rhombohedral silver metaphosphate (AgPO$_3$) (space group R3m, no. 160) / rSCAN / formation energy -1.33 eV/atom